Simulation summary

At the HSE06 on r2SCAN+rVV10 geometries level, layered hexagonal (held flat) AlN with Si on 6.25% of the cation sites and compensating vacancies on 2.08% of the cation sites (clamped to the wurtzite phase's (0001) plane at -1% biaxial strain, one quasi-random Al44Si3N48 cell) (remark: this method missed its lab check) shows a computed bandgap (counting any defect levels) of 4.67 eV.